Calculated properties

Task: estimate the transition-state theory on rev-vdW-DF2//r2SCAN+rVV10 result for the reaction [C5H6O2]H* + Ru(EtCp)(dmpd) → [C5H6O2]Ru(EtCp)* + Hdmpd (Ru(EtCp)(dmpd) = (2,4-dimethylpentadienyl)(ethylcyclopentadienyl)ruthenium) at a full inhibitor layer of acetylacetone (enol) (bound by Hacac → C5H7O2* + ½ H2; 2.5 per nm²), less one molecule per cell, on clean Ru(0001) (A = 1.57 nm², P = 10 Pa) (remark: not checked against measurements; with estimated vibrations).
Answer: lg(r_net / s⁻¹) per site, competing pathways excluded, T = 150 °C -16.6, lg(r_net / s⁻¹) per site, competing pathways excluded, T = 250 °C -13.3 and lg(r_net / s⁻¹) per site, competing pathways excluded, T = 350 °C -11.2